| crystal | space group | theory | average distance from the Pb site to its 3 nearest neighbors [Å] |
|---|---|---|---|
| Pb3 Se3 Sn1 Te1 | Pm | rev-vdW-DF2 | 3.084 |
| Pb1 S1 Se1 Sn1 | Pm | rev-vdW-DF2 | 2.864 |